First-principles data

| crystal | symmetry | system | theory | result | experimental value |
|---|---|---|---|---|---|
| Ti-V compound TiV3 | Cmmm | - | DFT (r2SCAN) | mass density 5.75 g cm⁻³; energy above the convex hull of competing phases 70 meV per atom; energy of cohesion 4.62 eV atom⁻¹; total DOS at the Fermi energy 1.28 per eV per atom | - |
| Dy-Pd-Ga compound Dy2Pd2Ga | Immm | - | DFT (r2SCAN) | mass density 9.89 g cm⁻³; energy above the convex hull of competing phases 39 meV per atom; total DOS at the Fermi energy 0.53 per eV per atom | - |
| zirconium tin oxide (ZrSn2O6) | P-31m | - | DFT (r2SCAN) | mass density 6.41 g cm⁻³; energy above the convex hull of competing phases 99 meV per atom; energy of cohesion 5.64 eV atom⁻¹ | - |
| Y4ThAs5 | I4/m | - | DFT (r2SCAN) | mass density 6.33 g cm⁻³; energy above the convex hull of competing phases 2 meV per atom; energy of cohesion 5.46 eV atom⁻¹; total DOS at the Fermi energy 0.21 per eV per atom | - |
| niobium zinc nitride (Nb3Zn3N) | Fd-3m | - | DFT (r2SCAN) | mass density 8.28 g cm⁻³; energy above the convex hull of competing phases -34 meV per atom; energy of cohesion 4.68 eV atom⁻¹; total DOS at the Fermi energy 0.58 per eV per atom | - |
| Ti-Ni-Bi compound Ti4NiBi2 | I4/mcm | - | DFT (r2SCAN) | mass density 8.16 g cm⁻³; energy above the convex hull of competing phases -45 meV per atom; energy of cohesion 4.33 eV atom⁻¹; total DOS at the Fermi energy 0.41 per eV per atom | - |
| Mg4Sb2O9 | P-3c1 | - | DFT (r2SCAN) | mass density 4.98 g cm⁻³; energy above the convex hull of competing phases -13 meV per atom; energy of cohesion 4.87 eV atom⁻¹ | - |
| GeNb3S6 | P6_3/mcm | - | DFT (r2SCAN) | mass density 4.56 g cm⁻³; energy above the convex hull of competing phases -15 meV per atom; energy of cohesion 5.21 eV atom⁻¹; total DOS at the Fermi energy 0.29 per eV per atom | GeNb3S6 (2H-NbS2 superstructure, hexagonal): density 4.64 g/cm³ (calculated from lattice parameters, X-ray) |
| indium tungsten oxide (In6WO12) | R-3 | - | DFT (r2SCAN) | mass density 7.55 g cm⁻³; energy above the convex hull of competing phases 7 meV per atom; energy of cohesion 4.89 eV atom⁻¹ | - |
| chalcopyrite BeSiAs2 | I-42d | - | r2SCAN+rVV10 | mass density 4.13 g cm⁻³; energy above the convex hull of competing phases -118 meV per atom; energy of cohesion 4.00 eV atom⁻¹ | - |
| Ag2CdZn3Ga2S8 | P1 | - | r2SCAN+rVV10 | mass density 4.56 g cm⁻³; energy above the convex hull of competing phases 8 meV per atom; energy of cohesion 3.48 eV atom⁻¹ | - |
| YScAl2C2O2 | Cm | without spin polarization | DFT (r2SCAN) | mass density 4.09 g cm⁻³; energy of cohesion 6.42 eV atom⁻¹ | - |
| La-Al-Sn compound La2Al2Sn3 | C2/m | - | DFT (r2SCAN) | mass density 5.82 g cm⁻³; energy above the convex hull of competing phases 49 meV per atom; energy of cohesion 4.10 eV atom⁻¹; total DOS at the Fermi energy 0.56 per eV per atom | - |
| nickel technetium oxide (Ni34Tc3O40) | I4/mmm | - | r2SCAN+U | mass density 6.58 g cm⁻³; energy above the convex hull of competing phases 38 meV per atom | - |
| LaTe2 (lanthanum ditelluride) | Pma2 | - | DFT (r2SCAN) | mass density 6.69 g cm⁻³; energy above the convex hull of competing phases -6 meV per atom; energy of cohesion 4.45 eV atom⁻¹; total DOS at the Fermi energy 0.05 per eV per atom | LaTe2 (Fe2As structure, P4/nmm): density 6.82 g/cm³ |
| Y10In3Bi3 | P-62m | - | r2SCAN+rVV10 | mass density 6.68 g cm⁻³; energy above the convex hull of competing phases -26 meV per atom; energy of cohesion 4.44 eV atom⁻¹; total DOS at the Fermi energy 0.42 per eV per atom | - |
| RuO2 (ruthenia) | I4_1/amd | - | DFT (r2SCAN) | mass density 6.15 g cm⁻³; energy above the convex hull of competing phases 223 meV per atom; energy of cohesion 4.96 eV atom⁻¹; total DOS at the Fermi energy 0.25 per eV per atom | RuO2 (P42/mnm): cohesive energy 5.02 eV per atom (heats of formation); RuO2 (tetragonal, P42/mnm): density 6970 kg/m³ (298 K) |
| scandium bismuth oxide (Sc2BiO) | P4/nmm | - | r2SCAN+rVV10 | mass density 7.05 g cm⁻³; energy above the convex hull of competing phases 40 meV per atom; energy of cohesion 5.49 eV atom⁻¹; total DOS at the Fermi energy 0.45 per eV per atom | - |
| DyVO4 | I41/a | - | DFT (r2SCAN) | mass density 6.54 g cm⁻³; energy above the convex hull of competing phases 22 meV per atom | - |
| lithium lutetium telluride (LiLu2Te3) | C2/m | - | r2SCAN+rVV10 | mass density 7.59 g cm⁻³; energy above the convex hull of competing phases 9 meV per atom; energy of cohesion 4.44 eV atom⁻¹; total DOS at the Fermi energy 0.36 per eV per atom | - |
| scandium niobium carbide (Sc5Nb2C7) | Cmmm | - | DFT (PBEsol) | mass density 4.54 g cm⁻³; energy above the convex hull of competing phases 143 meV per atom; total DOS at the Fermi energy 0.57 per eV per atom | - |
| ullmannite-type IrSbSe | - | - | r2SCAN+D4 | mass density 10.91 g cm⁻³; energy above the convex hull of competing phases -128 meV per atom | density 11.04 g/cm³ (pyrite type, 298 K, ordered, X-ray density) |
| Rb-Ag-In compound Rb2Ag3In | Pmma | - | DFT (r2SCAN) | mass density 5.61 g cm⁻³; energy above the convex hull of competing phases 12 meV per atom; energy of cohesion 2.15 eV atom⁻¹; total DOS at the Fermi energy 0.15 per eV per atom | - |
| MgAl2SiN4 | Pmn21 | - | r2SCAN+rVV10 | mass density 3.22 g cm⁻³; energy above the convex hull of competing phases 4 meV per atom; energy of cohesion 5.71 eV atom⁻¹ | - |
| palladium tin antimonide (Pd4SnSb3) | Imm2 | - | DFT (r2SCAN) | mass density 9.24 g cm⁻³; energy above the convex hull of competing phases -3 meV per atom; energy of cohesion 3.87 eV atom⁻¹; total DOS at the Fermi energy 0.36 per eV per atom | - |
| lanthanum platinum silicide (LaPt2Si) | Cmcm | - | DFT (r2SCAN) | mass density 11.59 g cm⁻³; energy above the convex hull of competing phases -30 meV per atom; energy of cohesion 6.21 eV atom⁻¹; total DOS at the Fermi energy 0.57 per eV per atom | - |
| Tl4GeS4 | Cc | - | r2SCAN+rVV10 | mass density 6.88 g cm⁻³; energy above the convex hull of competing phases -25 meV per atom; energy of cohesion 3.36 eV atom⁻¹ | Tl4GeS4 (monoclinic): density 6.83 g/cm³ (X-ray density) |
| yttrium aluminum selenide (Y3AlSe6) | Cmc2_1 | - | r2SCAN+rVV10 | mass density 4.94 g cm⁻³; energy above the convex hull of competing phases 4 meV per atom; energy of cohesion 5.18 eV atom⁻¹ | - |
| indium sulfide (In11S16) | P-4m2 | - | r2SCAN+rVV10 | mass density 4.63 g cm⁻³; energy above the convex hull of competing phases 16 meV per atom; energy of cohesion 3.64 eV atom⁻¹; total DOS at the Fermi energy 0.14 per eV per atom | - |
| calcium holmium vanadium oxide (CaHoV2O6) | P2_1 | - | r2SCAN+U | mass density 6.11 g cm⁻³; energy above the convex hull of competing phases -11 meV per atom | - |
| Hf3InN | Cmcm | - | DFT (r2SCAN) | mass density 12.47 g cm⁻³; energy above the convex hull of competing phases -32 meV per atom; energy of cohesion 6.22 eV atom⁻¹; total DOS at the Fermi energy 0.41 per eV per atom | - |
| Fe6Ge2B | P-62m | - | DFT (r2SCAN) | mass density 7.97 g cm⁻³; energy above the convex hull of competing phases 22 meV per atom; energy of cohesion 4.76 eV atom⁻¹; total DOS at the Fermi energy 0.50 per eV per atom | - |